Computed values

Within r2SCAN ΔSCF, an In atom (with a share of the trapped electrons; neighbours O at 2.08, 2.26, 2.28, 2.37 and 2.38 Å; nearest metal Ga at 2.72 Å; 1.91 Å from the defect) at an O vacancy (charge 0; the missing O was bonded to 2 In and 2 Ga; nearest metals Ga at 1.8 Å, In at 1.9 Å, Ga at 2.4 Å, In at 2.6 Å and Ga at 3.4 Å) in reduced-density amorphous InGaZnO4 (ρ = 5.53 g cm⁻³) (remark: not checked against measurements; a learned potential made the glass) is found to have an In 3d core-level binding energy shift relative to the In average in the defect-free film of -0.37 eV.
An In atom (neighbours O at 2.08, 2.13, 2.16 and 2.20 Å; H at 1.99 Å; nearest metal Ga at 3.04 Å; 1.99 Å from the defect) at an O vacancy holding one H (charge +1; as H on metal; the missing O was bonded to 4 In; nearest metals In at 2.1 Å, In at 2.1 Å, In at 2.4 Å, In at 2.5 Å and Ga at 3.4 Å) in amorphous indium gallium oxide with an atomic In:Ga ratio of 2:1 was studied in HSE06 ΔSCF on r2SCAN geometries (remark: not checked against measurements; a learned potential made the glass; without the cell's charged background, about 0.2 eV higher per unit of positive charge), where its In 3d core-level binding energy shift relative to the In average in the defect-free film equals 0.42 eV.
Within r2SCAN ΔSCF, an In atom (with a share of the trapped electrons; neighbours O at 2.13, 2.25, 2.26 and 2.40 Å; nearest metal In at 2.89 Å; 1.94 Å from the defect) at an O vacancy with one H 3.7 Å away (charge -1; as H on metal; the missing O was bonded to 3 In; the metals nearest to the vacant site are In at 1.9 Å, In at 2.0 Å, In at 2.4 Å, In at 2.7 Å and Zn at 4.0 Å) in amorphous indium zinc oxide with an atomic In:Zn ratio of 5:1 (remark: not checked against measurements; a learned potential made the glass; the structure isn't a minimum in HSE06; it may ionize in a larger cell; metals trap two of the electrons, and in HSE06 such forms are almost never as stable as charge +1; without the cell's charged background, about 0.2 eV higher per unit of positive charge) is found to have an In 3d core-level binding energy shift relative to the In average in the defect-free film of -0.38 eV.
Within r2SCAN ΔSCF, an In atom (with a share of the trapped electrons; neighbours O at 2.13, 2.20, 2.21, 2.25 and 2.33 Å; nearest metal In at 3.02 Å; 2.36 Å from the defect) at an O vacancy holding one H (charge -1; as H on metal; the missing O was bonded to 4 In; nearest metals In at 1.7 Å, In at 2.3 Å, In at 2.4 Å, In at 2.7 Å and In at 3.2 Å) in amorphous indium gallium oxide with an atomic In:Ga ratio of 3:1 (remark: not checked against measurements; a learned potential made the glass; it may ionize in a larger cell; metals trap two of the electrons, and in HSE06 such forms are almost never as stable as charge +1; without the cell's charged background, about 0.2 eV higher per unit of positive charge) is found to have an In 3d core-level binding energy shift relative to the In average in the defect-free film of -0.53 eV.